Calculated properties

| Crystal | Space group | Case | Method | Remark | Result |
|---|---|---|---|---|---|
| ThOSe | P4/nmm, #129 | Nb atom occupying a Th lattice site (NbTh), in the growth regime where the defect forms most readily | r2SCAN with HSE06 band edges | - | formation energy (charge +1, Fermi level at VBM) 1.74 eV; formation energy (charge 0, Fermi level at VBM) 2.24 eV; formation energy (charge -1, Fermi level at VBM) 3.57 eV; formation energy (charge -2, Fermi level at VBM) 5.77 eV |
| SrYF5 | C2/c | Hf on Y's site, in the growth that favours it most | r2SCAN with HSE06 band edges | - | formation energy (charge 0, Fermi level at VBM) 0.91 eV |
| gamma-Bi2WO6 | - | W self-interstitial (W_{i}), in the growth regime where the defect forms most readily | r2SCAN with HSE06 band edges | - | formation energy (charge +6, Fermi level at VBM) -11.47 eV; formation energy (charge +4, Fermi level at VBM) -6.38 eV |
| breyite (CaSiO3) | P-1, #2 | Ca self-interstitial (Ca_{i}), in the growth regime where the defect forms most readily | r2SCAN with HSE06 band edges | further charges may be stable | formation energy (charge +1, Fermi level at VBM) 0.12 eV |
| laurionite-type Pb(OH)I | - | missing H atom (VH), equilibrated with the crystal's decomposition phases | r2SCAN with HSE06 band edges | further charges may be stable | formation energy (charge +1, Fermi level at VBM) 1.09 eV |
| Cd2ZnO3 | Imm2, #44 | Zn-on-Cd antisite (ZnCd), in the growth regime where the defect forms most readily | r2SCAN with HSE06 band edges | - | formation energy (charge 0, Fermi level at VBM) 0.00 eV |
| Y2(CN2)3 | R-3c, #167 | Y self-interstitial (Y_{i}), equilibrated with the crystal's decomposition phases | r2SCAN with HSE06 band edges | - | formation energy (charge +1, Fermi level at VBM) -0.56 eV |
| C9H7NO4Zn | C2/c, #15 | F atom occupying an O lattice site (FO), 8f site at (0.06, 0.1, 0.57), in equilibrium with the host's decomposition products | r2SCAN+rVV10 with HSE06 band edges | - | formation energy (charge +1, Fermi level at VBM) -0.79 eV |
| SrZnAsF | P4/nmm, #129 | Co atom occupying a Zn lattice site (CoZn), in the growth regime where the defect forms most readily | r2SCAN with HSE06 band edges | - | formation energy (charge +1, Fermi level at VBM) 0.51 eV |
| Ba2Ti4O9F2 | C2/m, #12 | O self-interstitial (O_{i}), in the growth regime where the defect forms most readily | r2SCAN with HSE06 band edges | further charges may be stable | formation energy (charge +3, Fermi level at VBM) -0.80 eV; formation energy (charge +2, Fermi level at VBM) 0.16 eV |
| BaGeTeO6 | P-6c2, #188 | Te self-interstitial (Te_{i}), in the growth regime where the defect forms most readily | r2SCAN with HSE06 band edges | - | formation energy (charge +1, Fermi level at VBM) 0.83 eV |
| PoO2 | Fm-3m, #225 | Zr atom occupying a Po lattice site (ZrPo), in the growth regime where the defect forms most readily | r2SCAN with HSE06 band edges | further charges may be stable | formation energy (charge +3, Fermi level at VBM) -1.71 eV; formation energy (charge +2, Fermi level at VBM) -1.10 eV; formation energy (charge +1, Fermi level at VBM) -0.19 eV |